Relaxed structures from a DFT study of atomic Cl adsorbed on Si-terminated CoSi2(111) precovered with 10.8 H per nm²

They can include metastable forms and reference structures, such as a clean host or a free molecule. Learned potentials proposed many of the starting structures, and made any amorphous part.

A slab (Co36H12Si72), relaxed in rev-vdW-DF2 with the first 54 atoms held:
120
Lattice="11.3475 0 0 -5.6737 9.8272 0 0 0 25" pbc="T T F"
Si 0 2.184 6
Si 3.783 2.184 6
Si 7.565 2.184 6
Si -1.891 5.46 6
Si 1.891 5.46 6
Si 5.674 5.46 6
Si -3.782 8.735 6
Si 0 8.735 6
Si 3.783 8.735 6
Co 1.891 1.092 6.772
Co 5.674 1.092 6.772
Co 9.456 1.092 6.772
Co 0 4.368 6.772
Co 3.783 4.368 6.772
Co 7.565 4.368 6.772
Co -1.891 7.643 6.772
Co 1.891 7.643 6.772
Co 5.674 7.643 6.772
Si 0 0 7.544
Si 3.783 0 7.544
Si 7.565 0 7.544
Si -1.891 3.276 7.544
Si 1.891 3.276 7.544
Si 5.674 3.276 7.544
Si -3.783 6.552 7.544
Si 0 6.552 7.544
Si 3.783 6.552 7.544
Si 1.891 1.092 9.088
Si 5.674 1.092 9.088
Si 9.456 1.092 9.088
Si 0 4.368 9.088
Si 3.783 4.368 9.088
Si 7.565 4.368 9.088
Si -1.891 7.643 9.088
Si 1.891 7.643 9.088
Si 5.674 7.643 9.088
Co 0 0 9.861
Co 3.783 0 9.861
Co 7.565 0 9.861
Co -1.891 3.276 9.861
Co 1.891 3.276 9.861
Co 5.674 3.276 9.861
Co -3.783 6.552 9.861
Co 0 6.552 9.861
Co 3.783 6.552 9.861
Si 0 2.184 10.633
Si 3.783 2.184 10.633
Si 7.565 2.184 10.633
Si -1.891 5.46 10.633
Si 1.891 5.46 10.633
Si 5.674 5.46 10.633
Si -3.782 8.735 10.633
Si 0 8.735 10.633
Si 3.783 8.735 10.633
Si 3.781 0 12.172
Si 1.89 3.275 12.182
Si 5.674 3.274 12.186
Si 9.454 3.273 12.171
Si -0.001 6.548 12.175
Si -3.782 6.552 12.174
Si 3.781 6.552 12.171
Si 1.891 9.826 12.185
Si 5.673 9.824 12.176
Co -1.893 5.471 12.941
Co -3.795 8.729 12.944
Co 0.003 2.168 12.951
Co 3.784 2.188 12.964
Co 7.56 2.178 12.964
Co 1.88 5.46 12.953
Co 5.686 5.46 12.951
Co 0.005 8.724 12.95
Co 3.789 8.744 12.956
Si 1.9 1.095 13.713
Si 5.661 1.085 13.717
Si 9.453 1.102 13.731
Si -0.008 4.363 13.689
Si 3.775 4.376 13.695
Si 7.571 4.368 13.711
Si -1.893 7.65 13.703
Si 1.892 7.635 13.712
Si 5.668 7.635 13.722
Si 0.045 2.179 15.231
Si 7.486 2.189 15.245
Si 5.696 5.421 15.23
Si -1.88 5.519 15.219
Si -3.823 8.728 15.203
Si 0.015 8.682 15.231
Si 3.778 8.773 15.216
Si 3.765 2.272 15.267
Si 1.801 5.435 15.253
Co -0.065 4.342 16.012
Co 3.762 4.444 16.01
Co 1.894 1.074 16.074
Co 5.634 1.063 16.067
Co 9.436 1.1 16.139
Co 7.581 4.376 16.073
Co -1.924 7.668 16.071
Co 1.911 7.654 16.073
Co 5.666 7.654 16.139
Si -0.004 0.017 16.612
Si 7.536 0.001 16.591
Si 9.445 3.293 16.582
Si 3.767 6.558 16.586
Si 7.561 6.55 16.59
Si -1.911 9.825 16.584
Si 1.879 3.3 16.779
Si 5.64 3.288 16.788
Si -0.012 6.539 16.791
H 2.525 0.723 17.512
H 5.014 0.718 17.509
H 9.446 1.89 17.542
H -0.622 4.031 17.477
H 8.204 4.025 17.512
H 3.751 5.078 17.478
H 4.984 7.248 17.54
H 2.518 7.267 17.51
H -1.91 8.389 17.507
H 1.894 3.321 18.284
H 5.611 3.282 18.293
H 0.003 6.522 18.297

A slab (Co36H12Si72), relaxed in rev-vdW-DF2 with the first 54 atoms held:
120
Lattice="11.3475 0 0 -5.6737 9.8272 0 0 0 25" pbc="T T F"
Si 0 2.184 6
Si 3.783 2.184 6
Si 7.565 2.184 6
Si -1.891 5.46 6
Si 1.891 5.46 6
Si 5.674 5.46 6
Si -3.782 8.735 6
Si 0 8.735 6
Si 3.783 8.735 6
Co 1.891 1.092 6.772
Co 5.674 1.092 6.772
Co 9.456 1.092 6.772
Co 0 4.368 6.772
Co 3.783 4.368 6.772
Co 7.565 4.368 6.772
Co -1.891 7.643 6.772
Co 1.891 7.643 6.772
Co 5.674 7.643 6.772
Si 0 0 7.544
Si 3.783 0 7.544
Si 7.565 0 7.544
Si -1.891 3.276 7.544
Si 1.891 3.276 7.544
Si 5.674 3.276 7.544
Si -3.783 6.552 7.544
Si 0 6.552 7.544
Si 3.783 6.552 7.544
Si 1.891 1.092 9.088
Si 5.674 1.092 9.088
Si 9.456 1.092 9.088
Si 0 4.368 9.088
Si 3.783 4.368 9.088
Si 7.565 4.368 9.088
Si -1.891 7.643 9.088
Si 1.891 7.643 9.088
Si 5.674 7.643 9.088
Co 0 0 9.861
Co 3.783 0 9.861
Co 7.565 0 9.861
Co -1.891 3.276 9.861
Co 1.891 3.276 9.861
Co 5.674 3.276 9.861
Co -3.783 6.552 9.861
Co 0 6.552 9.861
Co 3.783 6.552 9.861
Si 0 2.184 10.633
Si 3.783 2.184 10.633
Si 7.565 2.184 10.633
Si -1.891 5.46 10.633
Si 1.891 5.46 10.633
Si 5.674 5.46 10.633
Si -3.782 8.735 10.633
Si 0 8.735 10.633
Si 3.783 8.735 10.633
Si 1.889 3.274 12.182
Si 5.672 3.272 12.178
Si 9.453 3.273 12.171
Si -0.002 6.547 12.178
Si 3.779 6.549 12.171
Si 7.562 6.549 12.182
Si -1.895 9.825 12.171
Si 1.889 9.825 12.182
Si 5.672 9.823 12.178
Co 0.002 2.169 12.951
Co 3.787 2.19 12.952
Co 7.551 2.182 12.953
Co 5.676 5.445 12.951
Co -1.887 5.466 12.952
Co 1.877 5.457 12.953
Co -3.796 8.733 12.953
Co 0.002 8.72 12.951
Co 3.787 8.742 12.952
Si 1.897 1.092 13.711
Si 5.665 1.079 13.709
Si 9.445 1.099 13.71
Si -0.009 4.355 13.709
Si 3.772 4.374 13.71
Si 7.571 4.368 13.711
Si -1.902 7.65 13.71
Si 1.897 7.644 13.711
Si 5.665 7.631 13.709
Si 0.014 2.127 15.231
Si 3.805 2.243 15.231
Si 7.484 2.193 15.231
Si 5.688 5.403 15.231
Si -1.869 5.518 15.231
Si 1.811 5.469 15.231
Si -3.863 8.745 15.231
Si 0.014 8.679 15.231
Si 3.805 8.794 15.231
Co 1.913 1.103 16.073
Co 5.645 1.06 16.07
Co 9.415 1.125 16.071
Co -0.028 4.336 16.07
Co 3.741 4.401 16.071
Co 7.587 4.379 16.073
Co 5.645 7.612 16.07
Co -1.932 7.676 16.071
Co 1.913 7.655 16.073
Si 3.767 0.004 16.58
Si 7.549 0.003 16.572
Si 1.876 3.279 16.572
Si 9.441 3.279 16.58
Si 3.767 6.555 16.58
Si 7.549 6.554 16.572
Si 11.332 0.003 16.806
Si 5.658 3.279 16.806
Si -0.015 6.555 16.806
H 2.529 0.739 17.511
H 5.022 0.712 17.508
H 9.421 1.841 17.509
H -0.652 3.988 17.508
H 8.204 4.014 17.51
H 3.747 5.117 17.509
H 2.53 7.29 17.51
H 5.022 7.263 17.508
H -1.926 8.393 17.509
H 11.328 0.001 18.311
H 5.655 3.277 18.311
H -0.019 6.553 18.311

A slab (Co36H12Si72), relaxed in rev-vdW-DF2 with the first 54 atoms held:
120
Lattice="11.3475 0 0 -5.6737 9.8272 0 0 0 25" pbc="T T F"
Si 0 2.184 6
Si 3.783 2.184 6
Si 7.565 2.184 6
Si -1.891 5.46 6
Si 1.891 5.46 6
Si 5.674 5.46 6
Si -3.782 8.735 6
Si 0 8.735 6
Si 3.783 8.735 6
Co 1.891 1.092 6.772
Co 5.674 1.092 6.772
Co 9.456 1.092 6.772
Co 0 4.368 6.772
Co 3.783 4.368 6.772
Co 7.565 4.368 6.772
Co -1.891 7.643 6.772
Co 1.891 7.643 6.772
Co 5.674 7.643 6.772
Si 0 0 7.544
Si 3.783 0 7.544
Si 7.565 0 7.544
Si -1.891 3.276 7.544
Si 1.891 3.276 7.544
Si 5.674 3.276 7.544
Si -3.783 6.552 7.544
Si 0 6.552 7.544
Si 3.783 6.552 7.544
Si 1.891 1.092 9.088
Si 5.674 1.092 9.088
Si 9.456 1.092 9.088
Si 0 4.368 9.088
Si 3.783 4.368 9.088
Si 7.565 4.368 9.088
Si -1.891 7.643 9.088
Si 1.891 7.643 9.088
Si 5.674 7.643 9.088
Co 0 0 9.861
Co 3.783 0 9.861
Co 7.565 0 9.861
Co -1.891 3.276 9.861
Co 1.891 3.276 9.861
Co 5.674 3.276 9.861
Co -3.783 6.552 9.861
Co 0 6.552 9.861
Co 3.783 6.552 9.861
Si 0 2.184 10.633
Si 3.783 2.184 10.633
Si 7.565 2.184 10.633
Si -1.891 5.46 10.633
Si 1.891 5.46 10.633
Si 5.674 5.46 10.633
Si -3.782 8.735 10.633
Si 0 8.735 10.633
Si 3.783 8.735 10.633
Si 1.888 3.277 12.183
Si 5.673 3.276 12.186
Si 9.452 3.274 12.175
Si -0.003 6.546 12.174
Si 3.783 6.55 12.169
Si 7.564 6.551 12.173
Si -1.894 9.826 12.173
Si 1.892 9.824 12.182
Si 5.672 9.824 12.177
Co -1.894 5.468 12.942
Co -3.797 8.726 12.944
Co 0.004 8.719 12.946
Co -0.001 2.17 12.955
Co 3.782 2.19 12.958
Co 7.559 2.179 12.961
Co 1.881 5.462 12.952
Co 5.687 5.459 12.956
Co 3.791 8.737 12.952
Si 1.897 1.093 13.709
Si 5.66 1.083 13.708
Si 9.45 1.098 13.725
Si -0.008 4.366 13.693
Si 3.773 4.375 13.697
Si 7.573 4.367 13.718
Si -1.897 7.646 13.704
Si 1.893 7.636 13.714
Si 5.668 7.632 13.726
Si 0.039 2.184 15.243
Si 7.481 2.192 15.241
Si 5.7 5.425 15.237
Si -1.879 5.505 15.227
Si -3.824 8.729 15.204
Si -0.002 8.672 15.221
Si 3.779 8.766 15.211
Si 3.771 2.274 15.26
Si 1.811 5.449 15.25
Co 5.634 1.058 16.05
Co -0.045 4.362 16.015
Co 3.765 4.446 16.011
Co 1.902 1.077 16.059
Co 9.443 1.119 16.119
Co 7.581 4.38 16.086
Co -1.929 7.662 16.071
Co 1.909 7.671 16.081
Co 5.665 7.662 16.156
Si 0.001 0.038 16.608
Si 7.537 0.013 16.573
Si -1.882 3.284 16.581
Si 3.764 6.562 16.584
Si 7.559 6.552 16.604
Si -1.907 9.823 16.572
Si 1.881 3.298 16.777
Si 5.642 3.283 16.791
Si -0.01 6.548 16.799
H 2.531 0.732 17.501
H 5.03 0.715 17.496
H 8.753 0.802 17.533
H -0.611 4.046 17.479
H 8.237 4.028 17.519
H 3.747 5.079 17.478
H 2.51 7.284 17.514
H -1.918 8.389 17.503
H 4.985 7.232 17.551
H 1.901 3.314 18.282
H 5.618 3.274 18.296
H 0.002 6.542 18.305

A slab (Co36H12Si72), relaxed in rev-vdW-DF2 with the first 54 atoms held:
120
Lattice="11.3475 0 0 -5.6737 9.8272 0 0 0 25" pbc="T T F"
Si 0 2.184 6
Si 3.783 2.184 6
Si 7.565 2.184 6
Si -1.891 5.46 6
Si 1.891 5.46 6
Si 5.674 5.46 6
Si -3.782 8.735 6
Si 0 8.735 6
Si 3.783 8.735 6
Co 1.891 1.092 6.772
Co 5.674 1.092 6.772
Co 9.456 1.092 6.772
Co 0 4.368 6.772
Co 3.783 4.368 6.772
Co 7.565 4.368 6.772
Co -1.891 7.643 6.772
Co 1.891 7.643 6.772
Co 5.674 7.643 6.772
Si 0 0 7.544
Si 3.783 0 7.544
Si 7.565 0 7.544
Si -1.891 3.276 7.544
Si 1.891 3.276 7.544
Si 5.674 3.276 7.544
Si -3.783 6.552 7.544
Si 0 6.552 7.544
Si 3.783 6.552 7.544
Si 1.891 1.092 9.088
Si 5.674 1.092 9.088
Si 9.456 1.092 9.088
Si 0 4.368 9.088
Si 3.783 4.368 9.088
Si 7.565 4.368 9.088
Si -1.891 7.643 9.088
Si 1.891 7.643 9.088
Si 5.674 7.643 9.088
Co 0 0 9.861
Co 3.783 0 9.861
Co 7.565 0 9.861
Co -1.891 3.276 9.861
Co 1.891 3.276 9.861
Co 5.674 3.276 9.861
Co -3.783 6.552 9.861
Co 0 6.552 9.861
Co 3.783 6.552 9.861
Si 0 2.184 10.633
Si 3.783 2.184 10.633
Si 7.565 2.184 10.633
Si -1.891 5.46 10.633
Si 1.891 5.46 10.633
Si 5.674 5.46 10.633
Si -3.782 8.735 10.633
Si 0 8.735 10.633
Si 3.783 8.735 10.633
Si 7.568 0 12.187
Si 11.343 0.002 12.182
Si -1.892 3.276 12.186
Si 1.891 3.279 12.175
Si 5.673 3.277 12.184
Si 0.001 6.549 12.168
Si 7.564 6.547 12.172
Si 3.78 6.552 12.164
Si -1.894 9.826 12.175
Co 3.776 2.193 12.95
Co -1.891 5.469 12.948
Co 1.884 5.457 12.942
Co 5.682 5.465 12.948
Co -3.792 8.723 12.943
Co 0.008 8.726 12.945
Co 0.009 2.188 12.958
Co 7.564 2.181 12.977
Co 3.784 8.735 12.958
Si 1.896 1.095 13.709
Si 5.662 1.095 13.698
Si 9.458 1.102 13.722
Si -0.005 4.369 13.711
Si 3.782 4.374 13.695
Si 7.563 4.361 13.717
Si 1.894 7.638 13.713
Si 5.662 7.64 13.731
Si -1.886 7.652 13.715
Si 1.855 5.428 15.21
Si 5.677 5.438 15.22
Si -1.908 5.494 15.216
Si -3.805 8.725 15.191
Si 0.042 8.751 15.217
Si 3.746 8.76 15.229
Si 0.05 2.208 15.258
Si 7.498 2.157 15.314
Si 3.754 2.264 15.25
Co 5.594 1.072 16.01
Co 3.764 4.423 16.026
Co 1.89 1.055 16.055
Co 9.459 1.108 16.061
Co -0.037 4.376 16.087
Co 7.568 4.376 16.074
Co -1.904 7.649 16.111
Co 1.877 7.617 16.084
Co 5.667 7.649 16.154
Si 3.766 0.003 16.572
Si 11.336 0.017 16.594
Si 9.436 3.268 16.561
Si 7.564 6.546 16.615
Si -0.021 6.554 16.593
Si 3.762 6.551 16.591
Si 7.527 0.034 16.794
Si 1.878 3.255 16.801
Si 5.656 3.254 16.786
H 2.511 0.728 17.497
H 5.037 0.761 17.474
H 10.079 0.771 17.514
H -0.014 5.109 17.524
H 3.759 5.088 17.489
H 7.551 5.077 17.526
H 2.493 7.256 17.52
H -1.897 8.412 17.523
H 5.001 7.266 17.552
H 7.519 0.046 18.299
H 5.64 3.248 18.291
H 1.901 3.26 18.307

A slab (ClCo36H12Si72), relaxed in rev-vdW-DF2 with the first 54 atoms held:
121
Lattice="11.3475 0 0 -5.6737 9.8272 0 0 0 25" pbc="T T F"
Si 0 2.184 6
Si 3.783 2.184 6
Si 7.565 2.184 6
Si -1.891 5.46 6
Si 1.891 5.46 6
Si 5.674 5.46 6
Si -3.782 8.735 6
Si 0 8.735 6
Si 3.783 8.735 6
Co 1.891 1.092 6.772
Co 5.674 1.092 6.772
Co 9.456 1.092 6.772
Co 0 4.368 6.772
Co 3.783 4.368 6.772
Co 7.565 4.368 6.772
Co -1.891 7.643 6.772
Co 1.891 7.643 6.772
Co 5.674 7.643 6.772
Si 0 0 7.544
Si 3.783 0 7.544
Si 7.565 0 7.544
Si -1.891 3.276 7.544
Si 1.891 3.276 7.544
Si 5.674 3.276 7.544
Si -3.783 6.552 7.544
Si 0 6.552 7.544
Si 3.783 6.552 7.544
Si 1.891 1.092 9.088
Si 5.674 1.092 9.088
Si 9.456 1.092 9.088
Si 0 4.368 9.088
Si 3.783 4.368 9.088
Si 7.565 4.368 9.088
Si -1.891 7.643 9.088
Si 1.891 7.643 9.088
Si 5.674 7.643 9.088
Co 0 0 9.861
Co 3.783 0 9.861
Co 7.565 0 9.861
Co -1.891 3.276 9.861
Co 1.891 3.276 9.861
Co 5.674 3.276 9.861
Co -3.783 6.552 9.861
Co 0 6.552 9.861
Co 3.783 6.552 9.861
Si 0 2.184 10.633
Si 3.783 2.184 10.633
Si 7.565 2.184 10.633
Si -1.891 5.46 10.633
Si 1.891 5.46 10.633
Si 5.674 5.46 10.633
Si -3.782 8.735 10.633
Si 0 8.735 10.633
Si 3.783 8.735 10.633
Si -1.887 3.272 12.175
Si 1.898 3.273 12.179
Si 5.679 3.271 12.189
Si -3.774 6.549 12.181
Si 0.006 6.544 12.178
Si 3.789 6.548 12.174
Si -5.666 9.822 12.181
Si -1.888 9.823 12.174
Si 1.898 9.823 12.191
Co 0.014 2.169 12.942
Co -1.888 5.468 12.943
Co 1.888 5.452 12.945
Co -3.788 8.725 12.945
Co 0.009 8.72 12.949
Co 3.786 2.185 12.956
Co 7.567 2.178 12.962
Co 5.693 5.458 12.952
Co 3.798 8.74 12.95
Si 1.904 1.092 13.713
Si 5.671 1.081 13.706
Si 9.457 1.099 13.722
Si -0.001 4.362 13.689
Si 3.781 4.372 13.695
Si 7.576 4.359 13.72
Si -1.883 7.648 13.711
Si 1.899 7.635 13.701
Si 5.669 7.635 13.731
Si 0.053 2.181 15.223
Si 1.813 5.426 15.246
Si 5.705 5.415 15.234
Si -1.873 5.516 15.223
Si -3.817 8.723 15.206
Si 3.763 8.786 15.227
Si 7.487 2.155 15.264
Si 3.765 2.268 15.259
Si 0.048 8.687 15.251
Co 5.617 1.057 16.022
Co -0.053 4.344 16.013
Co 3.772 4.433 16.012
Co 1.931 7.634 16.025
Co 1.892 1.071 16.074
Co 9.449 1.113 16.08
Co 7.588 4.37 16.075
Co -1.918 7.665 16.074
Co 5.672 7.651 16.139
Si 11.335 0.018 16.602
Si -1.892 3.283 16.578
Si 7.566 6.546 16.598
Si 3.769 6.554 16.582
Si -1.905 9.826 16.582
Si 1.885 3.297 16.783
Si 5.65 3.269 16.784
Si 0.006 6.549 16.787
Si 1.863 9.824 16.782
H 2.529 0.724 17.508
H 5.015 0.746 17.476
H 9.471 1.864 17.507
H -0.615 4.028 17.474
H 8.21 4.005 17.512
H 3.76 5.074 17.476
H 2.498 7.261 17.479
H 4.981 7.255 17.539
H -1.895 8.392 17.508
H 5.63 3.244 18.287
H 1.899 3.318 18.287
H 0.032 6.544 18.29
Cl 7.51 0.007 18.904

A slab (ClCo36H12Si72), relaxed in rev-vdW-DF2 with the first 54 atoms held:
121
Lattice="11.3475 0 0 -5.6737 9.8272 0 0 0 25" pbc="T T F"
Si 0 2.184 6
Si 3.783 2.184 6
Si 7.565 2.184 6
Si -1.891 5.46 6
Si 1.891 5.46 6
Si 5.674 5.46 6
Si -3.782 8.735 6
Si 0 8.735 6
Si 3.783 8.735 6
Co 1.891 1.092 6.772
Co 5.674 1.092 6.772
Co 9.456 1.092 6.772
Co 0 4.368 6.772
Co 3.783 4.368 6.772
Co 7.565 4.368 6.772
Co -1.891 7.643 6.772
Co 1.891 7.643 6.772
Co 5.674 7.643 6.772
Si 0 0 7.544
Si 3.783 0 7.544
Si 7.565 0 7.544
Si -1.891 3.276 7.544
Si 1.891 3.276 7.544
Si 5.674 3.276 7.544
Si -3.783 6.552 7.544
Si 0 6.552 7.544
Si 3.783 6.552 7.544
Si 1.891 1.092 9.088
Si 5.674 1.092 9.088
Si 9.456 1.092 9.088
Si 0 4.368 9.088
Si 3.783 4.368 9.088
Si 7.565 4.368 9.088
Si -1.891 7.643 9.088
Si 1.891 7.643 9.088
Si 5.674 7.643 9.088
Co 0 0 9.861
Co 3.783 0 9.861
Co 7.565 0 9.861
Co -1.891 3.276 9.861
Co 1.891 3.276 9.861
Co 5.674 3.276 9.861
Co -3.783 6.552 9.861
Co 0 6.552 9.861
Co 3.783 6.552 9.861
Si 0 2.184 10.633
Si 3.783 2.184 10.633
Si 7.565 2.184 10.633
Si -1.891 5.46 10.633
Si 1.891 5.46 10.633
Si 5.674 5.46 10.633
Si -3.782 8.735 10.633
Si 0 8.735 10.633
Si 3.783 8.735 10.633
Si -1.888 3.27 12.174
Si 1.897 3.271 12.185
Si 5.678 3.269 12.183
Si -3.777 6.546 12.178
Si 0.005 6.543 12.181
Si 3.786 6.546 12.174
Si -5.668 9.819 12.183
Si -1.886 9.822 12.174
Si 1.896 9.822 12.19
Co 0.008 2.166 12.949
Co -1.887 5.466 12.943
Co 5.69 5.45 12.943
Co -3.787 8.722 12.94
Co 3.792 8.739 12.95
Co 3.794 2.184 12.956
Co 7.562 2.178 12.956
Co 1.885 5.456 12.955
Co 0.01 8.719 12.951
Si 1.902 1.089 13.703
Si 5.667 1.081 13.718
Si 9.46 1.097 13.723
Si -0.001 4.354 13.695
Si 3.779 4.37 13.696
Si 7.575 4.365 13.712
Si -1.894 7.646 13.71
Si 1.902 7.634 13.719
Si 5.672 7.633 13.713
Si 7.49 2.189 15.237
Si 5.699 5.412 15.223
Si -1.873 5.515 15.222
Si -3.84 8.732 15.216
Si 0.022 8.674 15.235
Si 3.806 8.786 15.228
Si 0.056 2.146 15.252
Si 3.779 2.266 15.259
Si 1.807 5.429 15.257
Co 1.923 1.066 16.027
Co -0.058 4.333 16.014
Co 3.764 4.433 16.013
Co 5.648 1.058 16.069
Co 9.433 1.113 16.081
Co 7.582 4.377 16.074
Co 1.919 7.65 16.073
Co 5.662 7.635 16.081
Co -1.919 7.663 16.072
Si 7.555 0 16.582
Si 9.446 3.283 16.579
Si 3.78 6.554 16.58
Si 7.555 6.555 16.583
Si -1.907 9.823 16.58
Si 0.004 0.016 16.799
Si 1.88 3.278 16.775
Si 5.645 3.284 16.793
Si -0.006 6.534 16.798
H 2.526 0.75 17.48
H 5.019 0.712 17.506
H 9.423 1.866 17.507
H -0.616 4.012 17.477
H 8.207 4.016 17.508
H 3.756 5.076 17.477
H 5.021 7.244 17.506
H 2.537 7.277 17.509
H -1.92 8.385 17.508
H 1.887 3.281 18.278
H 5.616 3.276 18.297
H 0.01 6.514 18.302
Cl 0.005 0.04 18.922

A slab (ClCo36H12Si72), relaxed in rev-vdW-DF2 with the first 54 atoms held:
121
Lattice="11.3475 0 0 -5.6737 9.8272 0 0 0 25" pbc="T T F"
Si 0 2.184 6
Si 3.783 2.184 6
Si 7.565 2.184 6
Si -1.891 5.46 6
Si 1.891 5.46 6
Si 5.674 5.46 6
Si -3.782 8.735 6
Si 0 8.735 6
Si 3.783 8.735 6
Co 1.891 1.092 6.772
Co 5.674 1.092 6.772
Co 9.456 1.092 6.772
Co 0 4.368 6.772
Co 3.783 4.368 6.772
Co 7.565 4.368 6.772
Co -1.891 7.643 6.772
Co 1.891 7.643 6.772
Co 5.674 7.643 6.772
Si 0 0 7.544
Si 3.783 0 7.544
Si 7.565 0 7.544
Si -1.891 3.276 7.544
Si 1.891 3.276 7.544
Si 5.674 3.276 7.544
Si -3.783 6.552 7.544
Si 0 6.552 7.544
Si 3.783 6.552 7.544
Si 1.891 1.092 9.088
Si 5.674 1.092 9.088
Si 9.456 1.092 9.088
Si 0 4.368 9.088
Si 3.783 4.368 9.088
Si 7.565 4.368 9.088
Si -1.891 7.643 9.088
Si 1.891 7.643 9.088
Si 5.674 7.643 9.088
Co 0 0 9.861
Co 3.783 0 9.861
Co 7.565 0 9.861
Co -1.891 3.276 9.861
Co 1.891 3.276 9.861
Co 5.674 3.276 9.861
Co -3.783 6.552 9.861
Co 0 6.552 9.861
Co 3.783 6.552 9.861
Si 0 2.184 10.633
Si 3.783 2.184 10.633
Si 7.565 2.184 10.633
Si -1.891 5.46 10.633
Si 1.891 5.46 10.633
Si 5.674 5.46 10.633
Si -3.782 8.735 10.633
Si 0 8.735 10.633
Si 3.783 8.735 10.633
Si -1.885 3.274 12.177
Si 1.9 3.275 12.178
Si 5.676 3.272 12.19
Si -3.774 6.55 12.182
Si 0.007 6.546 12.177
Si 3.788 6.549 12.178
Si -5.663 9.823 12.178
Si -1.884 9.822 12.173
Si 1.897 9.822 12.191
Co 0.019 2.174 12.939
Co -1.886 5.47 12.943
Co 1.89 5.454 12.946
Co -3.781 8.727 12.942
Co 3.798 8.741 12.947
Co 3.785 2.184 12.956
Co 7.565 2.179 12.957
Co 5.69 5.46 12.956
Co 0.012 8.72 12.954
Si 1.904 1.091 13.715
Si 5.671 1.083 13.709
Si 9.459 1.102 13.713
Si 0.001 4.367 13.691
Si 3.78 4.371 13.701
Si 7.577 4.363 13.717
Si -1.879 7.649 13.717
Si 1.902 7.634 13.708
Si 5.672 7.639 13.724
Si 0.053 2.202 15.213
Si 5.699 5.418 15.247
Si -1.874 5.515 15.224
Si -3.809 8.726 15.202
Si 3.758 8.789 15.223
Si 7.488 2.15 15.257
Si 3.759 2.253 15.258
Si 1.829 5.431 15.253
Si 0.046 8.681 15.259
Co 5.618 1.054 16.023
Co -0.047 4.355 16.017
Co 3.765 4.406 16.017
Co 1.928 7.633 16.036
Co 1.876 1.064 16.084
Co 9.455 1.117 16.061
Co 7.59 4.361 16.063
Co 5.661 7.634 16.122
Co -1.923 7.662 16.089
Si 3.764 0 16.582
Si 11.324 0.009 16.584
Si -1.887 3.282 16.57
Si 3.786 6.542 16.581
Si 7.553 6.531 16.593
Si 1.88 3.291 16.793
Si 5.654 3.269 16.785
Si 0.007 6.549 16.803
Si 1.871 9.824 16.782
H 2.51 0.722 17.513
H 5.012 0.747 17.478
H 9.482 1.852 17.493
H -0.615 4.036 17.473
H 8.205 3.992 17.502
H 3.752 5.056 17.48
H 2.512 7.235 17.486
H -1.883 8.393 17.517
H 5.572 8.377 17.537
H 5.641 3.24 18.289
H 1.884 3.307 18.297
H 0.03 6.547 18.307
Cl 7.525 0.004 18.903

A slab (ClCo36H12Si72), relaxed in rev-vdW-DF2 with the first 54 atoms held:
121
Lattice="11.3475 0 0 -5.6737 9.8272 0 0 0 25" pbc="T T F"
Si 0 2.184 6
Si 3.783 2.184 6
Si 7.565 2.184 6
Si -1.891 5.46 6
Si 1.891 5.46 6
Si 5.674 5.46 6
Si -3.782 8.735 6
Si 0 8.735 6
Si 3.783 8.735 6
Co 1.891 1.092 6.772
Co 5.674 1.092 6.772
Co 9.456 1.092 6.772
Co 0 4.368 6.772
Co 3.783 4.368 6.772
Co 7.565 4.368 6.772
Co -1.891 7.643 6.772
Co 1.891 7.643 6.772
Co 5.674 7.643 6.772
Si 0 0 7.544
Si 3.783 0 7.544
Si 7.565 0 7.544
Si -1.891 3.276 7.544
Si 1.891 3.276 7.544
Si 5.674 3.276 7.544
Si -3.783 6.552 7.544
Si 0 6.552 7.544
Si 3.783 6.552 7.544
Si 1.891 1.092 9.088
Si 5.674 1.092 9.088
Si 9.456 1.092 9.088
Si 0 4.368 9.088
Si 3.783 4.368 9.088
Si 7.565 4.368 9.088
Si -1.891 7.643 9.088
Si 1.891 7.643 9.088
Si 5.674 7.643 9.088
Co 0 0 9.861
Co 3.783 0 9.861
Co 7.565 0 9.861
Co -1.891 3.276 9.861
Co 1.891 3.276 9.861
Co 5.674 3.276 9.861
Co -3.783 6.552 9.861
Co 0 6.552 9.861
Co 3.783 6.552 9.861
Si 0 2.184 10.633
Si 3.783 2.184 10.633
Si 7.565 2.184 10.633
Si -1.891 5.46 10.633
Si 1.891 5.46 10.633
Si 5.674 5.46 10.633
Si -3.782 8.735 10.633
Si 0 8.735 10.633
Si 3.783 8.735 10.633
Si -1.886 3.273 12.163
Si 1.897 3.269 12.188
Si 5.681 3.267 12.19
Si -3.775 6.545 12.172
Si 0.003 6.544 12.179
Si 3.788 6.549 12.182
Si -5.666 9.824 12.176
Si -1.887 9.822 12.189
Si 1.895 9.825 12.185
Co 0.002 2.17 12.941
Co 7.577 2.18 12.95
Co -1.887 5.459 12.936
Co 1.887 5.455 12.95
Co 5.69 5.451 12.946
Co -3.789 8.724 12.94
Co 3.793 8.743 12.944
Co 3.791 2.179 12.979
Co 0.007 8.721 12.955
Si 1.904 1.089 13.71
Si 5.672 1.081 13.716
Si 9.459 1.099 13.732
Si 0 4.36 13.694
Si 3.779 4.364 13.707
Si 7.576 4.363 13.712
Si -1.89 7.646 13.702
Si 1.89 7.635 13.717
Si 5.676 7.631 13.722
Si 0.025 2.187 15.215
Si 7.538 2.198 15.223
Si 5.685 5.406 15.222
Si -1.877 5.5 15.205
Si -3.801 8.735 15.222
Si 3.785 8.752 15.194
Si 3.779 2.212 15.346
Si 1.814 5.436 15.253
Si -0.012 8.688 15.277
Co 1.881 1.076 16.032
Co 5.684 1.078 16.024
Co -0.053 4.351 16.024
Co 3.763 4.432 16.014
Co -1.919 7.664 16.037
Co 9.457 1.089 16.148
Co 7.588 4.386 16.083
Co 5.663 7.641 16.107
Co 1.927 7.655 16.056
Si 0.017 -0.001 16.608
Si 7.547 0 16.588
Si -1.895 3.287 16.592
Si -3.781 6.569 16.584
Si 3.774 6.553 16.581
Si 3.79 0.027 16.795
Si 1.902 3.283 16.779
Si 5.632 3.277 16.79
Si 0.003 6.577 16.792
H 6.293 0.745 17.484
H 1.271 0.75 17.494
H -0.628 4.027 17.488
H 8.205 4.036 17.52
H 3.751 5.07 17.48
H -2.523 7.295 17.489
H 2.513 7.28 17.502
H 5.014 7.26 17.527
H 9.458 1.854 17.55
H 1.892 3.276 18.282
H 5.621 3.262 18.294
H -0.018 6.563 18.295
Cl 3.801 0.061 18.917
